Relaxed structures from a DFT study of interstitial Cr in SiC (P63mc); 4H polytype

They can include metastable forms, forms that only their symmetry keeps from distorting, and reference structures, such as a clean host or a free molecule. Many lattices were held, and may come from another functional.

A supercell with the defect (36 C, 1 Cr and 36 Si atoms, charge +1, net moment 1 μB), relaxed in r2SCAN:
73
Lattice="9.228 0 0 4.614 7.9917 0 0 0 10.0714" pbc="T T T"
Si 0.001 0 0.001
Si 3.068 0 0.001
Si 1.535 2.657 0.001
Si 9.227 5.327 0.003
Si 12.298 5.327 0.003
Si 10.763 7.986 0.003
C 4.674 2.698 1.846
C 7.629 2.698 1.846
C 6.152 5.257 1.846
C 10.766 2.669 1.907
C 9.229 5.328 1.893
C 12.303 5.328 1.893
C 7.695 7.988 1.907
C 10.766 7.989 1.893
C 13.837 7.988 1.908
Si 6.155 1.768 2.524
Si 3.22 1.859 2.45
Si 9.089 1.859 2.45
Si 4.608 4.446 2.524
Si 7.701 4.447 2.524
Si 10.769 4.451 2.533
Si 6.155 6.943 2.45
Si 9.238 7.101 2.533
Si 12.299 7.101 2.533
Cr 1.538 0.888 3.311
C 3.109 1.797 4.441
C 6.158 1.784 4.412
C 9.207 1.797 4.441
C 4.622 4.444 4.412
C 7.694 4.444 4.411
C 10.772 4.457 4.418
C 6.158 7.079 4.441
C 9.244 7.104 4.418
C 12.3 7.104 4.418
Si 6.155 0.006 5.046
Si 4.623 2.67 5.047
Si 7.687 2.671 5.047
Si 3.081 5.33 5.046
Si 6.155 5.324 5.047
Si 9.229 5.33 5.046
Si 10.769 2.713 5.072
Si 7.733 7.972 5.072
Si 13.805 7.972 5.072
C 6.153 0.001 6.929
C 1.539 2.665 6.941
C 4.613 2.663 6.926
C 7.692 2.663 6.926
C 3.077 5.327 6.929
C 6.152 5.329 6.926
C 9.228 5.327 6.929
C 4.613 7.991 6.941
C 7.692 7.99 6.941
Si 6.15 3.549 7.536
Si 1.536 0.886 7.561
Si 4.615 0.885 7.56
Si 7.684 0.886 7.56
Si 3.076 3.553 7.56
Si 9.224 3.553 7.56
Si 4.61 6.21 7.56
Si 7.69 6.21 7.56
Si 10.764 6.213 7.559
C 6.146 3.547 9.414
C 1.532 0.883 9.455
C 4.608 0.881 9.454
C 7.683 0.881 9.454
C 3.069 3.547 9.454
C 9.223 3.547 9.454
C 4.606 6.211 9.454
C 7.685 6.211 9.454
C 10.76 6.21 9.452
Si 4.622 2.668 10.032
Si 7.675 2.668 10.032
Si 6.149 5.313 10.032

A supercell with the defect (128 C, 1 Cr and 128 Si atoms, charge +1, net moment 1 μB), relaxed in r2SCAN:
257
Lattice="12.304 0 0 6.152 10.6556 0 0 0 20.1428" pbc="T T T"
Si 13.841 7.991 -0.002
C 4.686 2.706 1.848
C 10.693 2.707 1.848
C 7.69 7.906 1.848
C 6.155 0 1.888
C 9.225 0 1.888
C 7.69 2.668 1.879
C 13.841 2.672 1.904
C 3.077 5.33 1.888
C 6.156 5.325 1.879
C 9.224 5.325 1.878
C 12.303 5.33 1.888
C 4.613 7.989 1.888
C 10.767 7.99 1.889
C 13.842 7.992 1.888
C 9.234 10.651 1.905
C 18.449 10.651 1.907
Si 7.691 9.596 2.45
Si 6.181 1.774 2.519
Si 9.2 1.774 2.519
Si 3.225 1.863 2.454
Si 12.156 1.863 2.45
Si 7.69 4.44 2.519
Si 4.626 4.466 2.519
Si 10.755 4.467 2.52
Si 13.843 4.455 2.529
Si 6.136 7.081 2.52
Si 9.246 7.081 2.52
Si 12.308 7.106 2.521
Si 15.378 7.106 2.521
Si 10.78 9.761 2.529
Si 13.843 9.765 2.521
Si 16.906 9.761 2.529
Cr 1.538 0.888 3.305
C 3.106 1.794 4.44
C 6.157 1.779 4.41
C 9.227 1.779 4.411
C 12.278 1.796 4.441
C 4.619 4.443 4.411
C 7.692 4.441 4.411
C 10.765 4.443 4.411
C 13.844 4.457 4.415
C 6.154 7.102 4.411
C 9.23 7.102 4.411
C 12.307 7.106 4.413
C 15.381 7.106 4.413
C 7.694 9.736 4.441
C 10.782 9.761 4.415
C 13.844 9.768 4.413
C 16.907 9.762 4.415
Si 6.161 0.002 5.043
Si 9.221 0.002 5.043
Si 4.627 2.672 5.049
Si 7.691 2.668 5.043
Si 10.754 2.672 5.049
Si 3.082 5.335 5.043
Si 6.156 5.327 5.043
Si 9.226 5.327 5.043
Si 12.3 5.335 5.043
Si 4.612 7.985 5.043
Si 7.691 7.977 5.049
Si 10.77 7.985 5.043
Si 13.843 7.993 5.042
Si 13.843 2.714 5.071
Si 9.271 10.631 5.071
Si 18.415 10.632 5.071
C 6.153 0.001 6.926
C 9.227 0.001 6.926
C 4.617 2.666 6.929
C 7.69 2.665 6.926
C 10.763 2.666 6.929
C 13.842 2.667 6.938
C 3.077 5.328 6.926
C 6.153 5.327 6.926
C 9.228 5.328 6.926
C 12.303 5.328 6.926
C 4.614 7.99 6.926
C 7.69 7.989 6.929
C 10.766 7.99 6.926
C 13.842 7.992 6.926
C 9.231 10.654 6.938
C 18.453 10.654 6.939
Si 1.537 0.887 7.563
Si 4.619 0.89 7.565
Si 7.689 0.888 7.561
Si 10.759 0.89 7.566
Si 3.08 3.555 7.565
Si 6.154 3.553 7.563
Si 9.224 3.553 7.563
Si 12.298 3.555 7.565
Si 4.614 6.214 7.561
Si 7.689 6.212 7.563
Si 10.764 6.215 7.561
Si 13.841 6.216 7.56
Si 6.15 8.873 7.566
Si 9.228 8.873 7.565
Si 12.304 8.879 7.56
Si 15.379 8.879 7.56
C 13.84 6.214 9.45
C 12.302 8.878 9.45
C 15.378 8.878 9.45
C 1.536 0.886 9.451
C 4.613 0.887 9.453
C 7.688 0.886 9.451
C 10.763 0.887 9.453
C 3.075 3.551 9.453
C 6.15 3.55 9.452
C 9.225 3.55 9.452
C 12.301 3.551 9.453
C 4.612 6.214 9.451
C 7.688 6.213 9.452
C 10.764 6.214 9.451
C 6.15 8.877 9.453
C 9.226 8.877 9.453
Si 1.537 2.664 10.076
Si 4.614 2.663 10.077
Si 7.689 2.663 10.076
Si 10.764 2.664 10.077
Si 3.075 5.328 10.076
Si 6.151 5.327 10.076
Si 9.227 5.327 10.076
Si 12.303 5.328 10.076
Si 4.612 7.99 10.076
Si 7.689 7.99 10.077
Si 10.766 7.99 10.076
Si 13.841 7.991 10.075
Si 6.15 10.654 10.076
Si 9.227 10.654 10.076
Si 12.304 10.654 10.076
Si 15.378 10.654 10.076
C 0 0 11.961
C 3.076 0 11.961
C 6.152 -0.001 11.961
C 9.228 -0.001 11.961
C 1.538 2.664 11.961
C 4.614 2.664 11.962
C 7.69 2.663 11.961
C 10.766 2.664 11.962
C 3.075 5.328 11.961
C 6.151 5.328 11.961
C 9.228 5.328 11.961
C 12.304 5.328 11.961
C 4.613 7.992 11.961
C 7.69 7.991 11.962
C 10.766 7.992 11.961
C 13.842 7.991 11.961
Si 3.077 1.776 12.591
Si 6.152 1.776 12.59
Si 9.229 1.776 12.59
Si 12.305 1.776 12.591
Si 4.614 4.44 12.59
Si 7.691 4.44 12.589
Si 10.767 4.44 12.59
Si 13.843 4.441 12.591
Si 6.152 7.105 12.59
Si 9.229 7.105 12.59
Si 12.305 7.104 12.591
Si 15.38 7.104 12.591
Si 7.691 9.768 12.591
Si 10.767 9.768 12.591
Si 13.843 9.768 12.591
Si 16.918 9.768 12.591
C 3.078 1.777 14.485
C 6.153 1.777 14.483
C 9.231 1.777 14.483
C 12.306 1.777 14.485
C 4.615 4.441 14.483
C 7.692 4.442 14.482
C 10.769 4.441 14.483
C 13.844 4.441 14.485
C 6.154 7.106 14.483
C 9.23 7.106 14.483
C 12.306 7.106 14.485
C 15.382 7.106 14.485
C 7.692 9.77 14.485
C 10.768 9.769 14.485
C 13.844 9.769 14.485
C 16.92 9.769 14.485
Si 0.001 0.001 15.105
Si 3.077 0.001 15.105
Si 6.153 0.001 15.105
Si 9.229 0.001 15.105
Si 1.539 2.665 15.105
Si 4.614 2.664 15.104
Si 7.691 2.664 15.1
Si 10.768 2.664 15.104
Si 3.077 5.329 15.105
Si 6.152 5.329 15.1
Si 9.23 5.329 15.1
Si 12.305 5.329 15.105
Si 4.615 7.993 15.105
Si 7.691 7.993 15.104
Si 10.767 7.993 15.105
Si 13.843 7.993 15.106
C 0.001 0 16.996
C 3.076 0 16.996
C 6.152 0 16.995
C 9.228 0 16.995
C 1.538 2.664 16.996
C 4.614 2.664 16.995
C 7.69 2.662 16.987
C 10.767 2.664 16.995
C 3.076 5.328 16.995
C 6.151 5.329 16.987
C 9.23 5.329 16.987
C 12.305 5.328 16.995
C 4.614 7.992 16.995
C 7.69 7.992 16.995
C 10.767 7.992 16.995
C 13.842 7.992 16.996
Si 1.537 0.887 17.621
Si 4.614 0.886 17.62
Si 7.689 0.887 17.62
Si 10.765 0.886 17.62
Si 3.074 3.553 17.62
Si 6.155 3.553 17.609
Si 9.224 3.553 17.608
Si 12.305 3.553 17.62
Si 4.613 6.215 17.62
Si 7.689 6.211 17.608
Si 10.766 6.215 17.62
Si 13.841 6.216 17.623
Si 6.15 8.88 17.62
Si 9.229 8.879 17.62
Si 12.304 8.879 17.623
Si 15.379 8.879 17.623
C 1.536 0.886 19.522
C 4.612 0.886 19.521
C 7.688 0.887 19.517
C 10.764 0.886 19.521
C 3.074 3.55 19.52
C 6.158 3.555 19.5
C 9.218 3.555 19.5
C 12.302 3.551 19.52
C 4.612 6.214 19.517
C 7.688 6.204 19.5
C 10.764 6.214 19.517
C 13.84 6.214 19.52
C 6.15 8.878 19.521
C 9.227 8.878 19.52
C 12.302 8.878 19.52
C 15.378 8.878 19.52
Si 0.002 0.001 20.139
Si 3.072 0.001 20.139
Si 1.537 2.659 20.138
Si 4.629 2.672 20.103
Si 7.689 2.664 20.13
Si 10.749 2.673 20.103
Si 6.151 5.327 20.13
Si 9.227 5.327 20.129
Si 12.303 5.33 20.14
Si 15.379 5.33 20.14
Si 7.689 7.972 20.103
Si 10.768 7.99 20.14
Si 16.915 7.99 20.14
Si 12.305 10.653 20.14
Si 15.377 10.653 20.14

A supercell with the defect (36 C, 1 Cr and 36 Si atoms, charge +1, net moment 1 μB), relaxed in HSE06 with r2SCAN's correction to the forces for the k-mesh:
73
Lattice="9.2062 0 0 4.6031 7.9728 0 0 0 10.0483" pbc="T T T"
Si 0.001 0 0.003
Si 3.061 0 0.003
Si 1.531 2.651 0.003
Si 9.205 5.314 0.003
Si 12.269 5.314 0.003
Si 10.737 7.968 0.003
C 4.665 2.692 1.841
C 7.609 2.693 1.841
C 6.137 5.243 1.84
C 10.74 2.661 1.906
C 9.207 5.315 1.889
C 12.273 5.315 1.889
C 7.675 7.97 1.906
C 10.74 7.97 1.889
C 13.806 7.97 1.906
Si 3.213 1.855 2.448
Si 9.066 1.856 2.447
Si 6.14 6.924 2.447
Si 6.14 1.764 2.518
Si 4.597 4.436 2.518
Si 7.682 4.436 2.518
Si 10.743 4.439 2.527
Si 9.215 7.084 2.527
Si 12.271 7.085 2.527
Cr 1.534 0.886 3.291
C 3.1 1.792 4.428
C 6.144 1.78 4.401
C 9.187 1.792 4.427
C 4.612 4.434 4.401
C 7.676 4.434 4.401
C 10.747 4.447 4.408
C 6.144 7.064 4.427
C 9.222 7.087 4.408
C 12.271 7.087 4.408
Si 6.14 0.006 5.034
Si 4.612 2.664 5.036
Si 7.669 2.664 5.035
Si 3.074 5.317 5.034
Si 6.14 5.312 5.035
Si 9.207 5.317 5.034
Si 10.743 2.706 5.06
Si 7.714 7.953 5.06
Si 13.773 7.954 5.06
C -0.001 -0.001 6.925
C 6.138 0.001 6.913
C 1.535 2.659 6.925
C 4.602 2.656 6.91
C 7.674 2.657 6.91
C 3.07 5.315 6.913
C 6.138 5.317 6.91
C 9.206 5.315 6.913
C 7.674 7.972 6.925
Si 1.532 0.884 7.545
Si 4.604 0.883 7.544
Si 7.666 0.883 7.544
Si 3.068 3.544 7.544
Si 6.136 3.541 7.518
Si 9.203 3.544 7.544
Si 4.599 6.196 7.544
Si 7.672 6.196 7.544
Si 10.739 6.199 7.542
C 1.528 0.881 9.434
C 4.597 0.879 9.433
C 7.665 0.879 9.433
C 3.061 3.539 9.433
C 6.131 3.538 9.391
C 9.201 3.539 9.433
C 4.595 6.197 9.433
C 7.667 6.197 9.433
C 10.734 6.196 9.431
Si 4.611 2.662 10.008
Si 7.657 2.662 10.008
Si 6.134 5.3 10.008

A supercell with the defect (36 C, 1 Cr and 36 Si atoms, charge +1, net moment 1 μB), relaxed in PBEsol with r2SCAN's correction to the forces for the k-mesh:
73
Lattice="9.2371 0 0 4.6185 7.9995 0 0 0 10.0796" pbc="T T T"
Si 0.002 0.001 0.007
Si 3.068 0.002 0.008
Si 1.536 2.656 0.008
Si 9.236 5.332 0.003
Si 12.309 5.332 0.003
Si 10.773 7.994 0.003
C 4.683 2.703 1.842
C 7.632 2.704 1.842
C 6.158 5.256 1.842
C 0.003 0.001 1.923
C 3.074 0.002 1.924
C 1.54 2.659 1.924
C 9.24 5.334 1.894
C 12.314 5.333 1.894
C 10.776 7.996 1.894
Si 6.16 1.768 2.527
Si 3.23 1.865 2.463
Si 9.092 1.862 2.456
Si 4.611 4.45 2.526
Si 7.71 4.452 2.526
Si 10.78 4.452 2.538
Si 6.159 6.943 2.455
Si 9.246 7.109 2.538
Si 12.311 7.108 2.538
Cr 1.538 0.888 3.324
C 3.113 1.8 4.437
C 6.165 1.787 4.415
C 9.219 1.8 4.435
C 4.628 4.449 4.415
C 7.701 4.449 4.415
C 10.783 4.464 4.423
C 6.166 7.088 4.435
C 9.255 7.111 4.423
C 12.311 7.11 4.422
Si 4.627 2.673 5.05
Si 7.697 2.673 5.049
Si 6.161 5.331 5.049
Si 6.161 0.007 5.051
Si 10.78 2.715 5.069
Si 3.086 5.335 5.051
Si 9.237 5.335 5.051
Si 7.74 7.981 5.069
Si 13.82 7.981 5.067
C 0 0 6.942
C 3.079 0 6.943
C 6.159 0.001 6.936
C 1.541 2.666 6.943
C 4.617 2.664 6.931
C 7.701 2.665 6.931
C 3.081 5.332 6.936
C 6.158 5.337 6.93
C 9.237 5.332 6.936
Si 6.156 3.553 7.538
Si 1.537 0.886 7.565
Si 4.619 0.886 7.566
Si 7.693 0.886 7.566
Si 3.078 3.555 7.566
Si 9.235 3.555 7.566
Si 4.615 6.218 7.566
Si 7.697 6.218 7.566
Si 10.775 6.219 7.565
C 6.151 3.55 9.416
C 1.532 0.883 9.463
C 4.61 0.88 9.463
C 7.692 0.881 9.463
C 3.069 3.55 9.463
C 9.234 3.55 9.463
C 4.61 6.219 9.463
C 7.693 6.219 9.463
C 10.77 6.217 9.46
Si 4.626 2.671 10.036
Si 7.682 2.671 10.036
Si 6.154 5.318 10.036
